Calculated properties

When an Al_Sb center in tetradymite-type Sb2SeTe2 (1-in-14 replacement) is calculated with r2SCAN+rVV10, the a-axis lattice constant is 4.185 angstrom, the c is 30.50 angstrom, the average distance from the dopant site to its 6 nearest neighbors is 2.733 angstrom and the relative variation of the volume per atom is -1.116 %. We ran LDA on a neutral As vacancy (site 2 of 3) in InAl7P5As3 (space group Cm) (32-atom cell) (remark: doubtful) and found that its net μ_spin per cell is 0.001 μ_B and its highest spin magnetic moment among all atomic sites is 0.000 μ_B.